## Si26BC24N (Pm)
r2SCAN results
G-modulus: 196 GPa
elastic modulus: 454 GPa

## K2MgSb (P4/nmm)
r2SCAN results
G-modulus: 8 GPa
elastic modulus: 19 GPa

## Cu2GaAlSe4 (I-4)
r2SCAN results
G-modulus: 32 GPa
elastic modulus: 83 GPa

## CaPr3Te4 (Pm-3m)
r2SCAN+rVV10 results
G-modulus: 28 GPa
elastic modulus: 72 GPa

## CsTlTi4V6O24 (R-3)
r2SCAN+U results
G-modulus: 41 GPa
elastic modulus: 96 GPa

## BaLa3SbSi3O13 (P21)
r2SCAN results
G-modulus: 43 GPa
elastic modulus: 110 GPa

## Hf2Co2SnSb (P321)
r2SCAN results
G-modulus: 72 GPa
elastic modulus: 186 GPa

## TaB12 (Fm-3m)
r2SCAN results
G-modulus: 201 GPa
elastic modulus: 475 GPa

## hexagonal Ga2S3 (P61)
r2SCAN results
G-modulus: 26.7 GPa
elastic modulus: 64.7 GPa

## 2H-BaNiO3
r2SCAN results
G-modulus: 29.4 GPa
elastic modulus: 80.2 GPa

## SnP (P-3m1)
r2SCAN results
G-modulus: 25 GPa
elastic modulus: 64 GPa

## Pt2HfO6 (P42/mnm)
r2SCAN results
G-modulus: 79 GPa
elastic modulus: 215 GPa

## NiPtO3 (R3c)
r2SCAN results
G-modulus: 95 GPa
elastic modulus: 249 GPa

## LiC6 (R-3m)
r2SCAN results
G-modulus: 125 GPa
elastic modulus: 298 GPa

## LuHO (P21/c)
r2SCAN results
G-modulus: 52 GPa
elastic modulus: 133 GPa

## CsHg2F6 (Fm-3m)
r2SCAN results
G-modulus: 21 GPa
elastic modulus: 57 GPa